First-principles data

| compound | space group | case | functional | remark | result |
|---|---|---|---|---|---|
| trigonal Ga₂In₂STe₃ | P3m1 | - | vdW-DF-cx | - | electron band mass 0.08 m0 |
| Pb3AsClBr2 | P4/mmm | - | DFT-LDA | doubtful: it includes the strain energy of another functional's geometry | E_form -0.69 eV/atom |
| ZnHgSe2 | P-4m2 | - | r2SCAN meta-GGA | doubtful: the gap is so narrow that the bands may be inverted | electron band mass 0.04 m0 |
| tetragonal PdNbTa | P4/nmm | -4.5% biaxial strain in the (001) plane | PET-OMat-S (machine-learned potential) | - | V/N 16.7 Å³/atom |
| cubic CuRh | Pm3̄m | - | PBEsol+DMFT | - | largest paramagnetic-state d-shell local moment at long times 0.327 Bohr magnetons; maximum short-time (τ = 0) d-shell moment 1.261 Bohr magnetons; quasiparticle mass renormalization 1.383 |
| monoclinic Zr₂S₃ | C2/m | -2.25% uniaxial strain along [100], other dimensions held | SevenNet-0 (machine-learned potential) | - | strain-induced change in total energy 4.420 meV/atom; uniaxial tensile stress (negative in compression) -3.092 GPa |
| cubic BiLi | Pm3̄m | - | DFT (PBEsol) | - | E_form -0.40 eV/atom |
| Nb5Ag | Cmmm | +1.6% uniaxial strain along [001] | r2SCAN meta-GGA | - | a 4.651 angstrom; unit-cell parameter b 13.46 angstrom; lattice parameter c 3.425 angstrom; crystal density 8.864 g/cm^3; average distance from each atom to its closest neighbor 2.804 angstrom; min. Ag–1NN distance 2.888 angstrom |
| MgZrFeGe2 | C2/m | - | r²SCAN+rVV10 | - | E_form -0.31 eV/atom |
| orthorhombic Ni₄Pd₅ | Immm | no spin | r2SCAN meta-GGA | - | V/N 13.1 Å³/atom |
| Ag4SeS | R-3m | - | MACE-MPA-0 (machine-learned potential) | without LO-TO splitting | highest phonon wavenumber at q = 0 (without LO–TO splitting) 210 1/cm |
| E-phase NiTiSi | - | +2% uniaxial strain along [100] | r2SCAN meta-GGA | - | longest Si bond length in the first coordination shell 2.631 angstrom; average strain perpendicular to the loading direction -0.505 % |